Na3Ba3Sb2Bi (P-62m) (+3.6% shear strain between [11-20] and [0001]) was studied in DFT (PBEsol), where its computed minimum vertical band gap equals 0.665 eV.